First-principles data

| Compound | Functional | Remark | Breaking F-C bond distance at the TS [Å] | Modulus of the imaginary harmonic frequency of the transition structure on a rigid slab [cm-1] | q<sub>ads</sub>(TS), net Bader charge [e] | Change in forward activation energy on including zero-point energy [eV] |
|---|---|---|---|---|---|---|
| CF<sub>4</sub>* → CF<sub>3</sub>* + F* on Pt(111) | rev-vdW-DF2 | the program warned about an electronic state | 2.13 | 245 | -0.34 | -0.08 |